Calculated properties

We ran DD-PBE0 on HSE06 geometries on $\mathrm{Ag_{Ti}}$ in rutile titanium(IV) oxide (P4$_2$/mnm) (charge 0, spin 1/2, about D2h symmetry, nucleus: Ti with 6 O at 1.90 to 2.01 Å, 3.6 Å from the atom with the most spin, mean of 4 alike) (remark: not checked against measurements; this charge is never the stable one) and found that its ⁴⁷Ti QCC is -24.6 MHz.